Computed values

Within PW6B95-D3(BJ)//ωB97X-D3(BJ), the gas-phase ligand exchange Nb((CH3)3CN)(N(CH3)2)3 + AlH3 → NbH((CH3)3CN)(N(CH3)2)2 + AlH2(N(CH3)2) (remark: not checked against measurements) is found to have a 298 K reaction enthalpy of -9.6 kJ/mol.
the gas-phase reaction Ir(acac)3 + H2O → Ir(OH)(acac)2 + Hacac (acac: acetylacetonato) was studied in ωB97M-V//PBE0-D3(BJ) (remark: not checked against measurements), where its ΔH_298K for the reaction equals 174.0 kJ/mol, its reaction Gibbs free energy at 298 K and 1 bar equals 152 kJ/mol, its reaction Gibbs free energy at 500 K and 1 bar equals 135 kJ/mol and its reaction Gibbs free energy at 700 K and 1 bar equals 118 kJ/mol.